At the DFT (PBEsol) level, a neutral C vacancy defect in SnGe₂C in P6̄m2 (32-atom cell, from the pure elements) shows a defect formation energy of -1.15 eV. At the DFT (PBEsol) level, Ba at the La position in Mg₁₀LaPd₂ in Fmmm (1 in 4) shows a mean density of states in a window of roughly ±0.4 eV centred on EF of 0.518 states/eV per atom. At the PET-MAD-S 1.6+D3(BJ) (machine-learned potential) level, SnSiGeSe₆ in C2 shows a cell volume per atom of 27.4 Å^3/atom. At the PET-OMat-S (machine-learned potential) level, Zr₂PdPtIn₄ in P4/mmm shows a mixing energy relative to ZrPdIn₂ and ZrPtIn₂ in the P4/mmm structure of -7.687 meV/atom. According to hybrid DFT (HSE06), a neutral W-on-vanadium antisite defect in VW₂MoSi₈ in P4/mmm (48-atom cell) has a mean density of states in a window of roughly ±0.4 eV centred on EF of 0.168 states/eV per atom. At the PET-OMat-S+D3(BJ) (machine-learned potential) level, a neutral Zn vacancy defect (site 1 of 7) in ordered Mg₀.₁₂₅Zn₀.₈₇₅O in Cm (32-atom cell, from the pure elements) shows a defect formation energy of 5.58 eV. According to r²SCAN+D3(BJ), a (1 0 0) slab of Al₆PAs₅ in C2 (12.0 Å film) has a theoretical energy gap of 1.40 eV. According to hybrid DFT (HSE06), WCr₂ in P6₃/mmc has a theoretical energy gap of 0.00 eV. At the OFR2 level, a neutral Al vacancy (next to 8 Co) in Co3NiAl4 in P4/mmm (32-atom cell) shows a mean density of states in a window of roughly ±0.4 eV centred on EF of 0.473 states/eV per atom, a spin polarisation near the Fermi level of 9.32 % and a largest single-site spin moment (m_max) of 0.254 Bohr magnetons. According to DFT (r2SCAN), a (0 0 1) slab of YCo₄Sn₆ in I4̄2m (4.6 Å film) has a surface energy of 1.20 J/m². According to DFT (PBEsol), Al at the Cd position in ordered Cd₀.₅Zn₀.₅S₀.₂₅Se₀.₇₅ in Amm2 (1 in 8) has an energy of substitution of 0.30 eV. According to DFT (PBEsol), LaRhAsF in P4/nmm has a ΔHf of -2.06 eV/atom. According to PET-MAD-S 1.6 (machine-learned potential), a neutral Sn-on-Ca antisite (site 1 of 4) in Ca7Sn2GeN2 in Cmmm (24-atom cell, from the pure elements) has a defect formation energy of 1.42 eV. At the PET-MAD-S 1.6 (machine-learned potential) level, Ag3Hg2In3Te4Se4 in P2 shows a cell volume per atom of 31.3 Å^3/atom. At the PET-OMAD-S (machine-learned potential) level, a neutral Si-on-Sb antisite defect in Zr₆SiSb₂ in P31m (27-atom cell, from the pure elements) shows a defect formation energy of 0.16 eV. According to DFT (PBEsol), CsBaIrH₆ in F4̄3m (remark: doubtful) has a direction-averaged hole mass mh (harmonic mean) of 7.411 m0. At the HISS level, a (0 1 0) slab of ordered Mg₀.₅Zn₀.₅Te in Pna2₁ (17.7 Å film) shows a theoretical energy gap of 3.35 eV. According to r²SCAN+D3(BJ), the (010) surface of Sc3Cu in Immm (4.8 Å film) has a surface energy of 1.43 J/m². According to r²SCAN+SOC, Ca₅Pd₄Ag in P4/mmm (remark: doubtful: it includes the strain energy of another functional's geometry) has a ΔHf of -0.59 eV/atom. At the hybrid DFT (HSE06) level, As at the S position (next to 4 Cd) in ordered Cd₀.₅Zn₀.₅S in Pmm2 (1 in 12) shows a theoretical maximum gap around the Fermi energy of 1.496 eV and a theoretical occupied-unoccupied gap of 0.000 eV. At the hybrid DFT (HSE06) level, a neutral Sb vacancy in a sheet of SiSbSe3 (30-atom cell, from the pure elements) (remark: doubtful: it includes the strain energy of another functional's geometry) shows a defect formation energy of 2.22 eV. According to DFT (PBEsol), a neutral Co-on-Al antisite (next to 3 Al, 12 Co and 1 Nb) in TaNbCo8Al2 in P3m1 (36-atom cell, from the pure elements) has a defect formation energy of 1.17 eV. According to mBEEF, WMo7 in P4/mmm has a mean density of states in a window of roughly ±0.4 eV centred on EF of 0.615 states/eV per atom. According to HISS, a neutral Ni vacancy defect (site 2 of 3) in MgNi₂O₄ in C2/m (28-atom cell) has a net magnetic moment of the simulation cell (spin only) of 4 Bohr magnetons and a largest single-site spin moment (m_max) of 1.730 Bohr magnetons.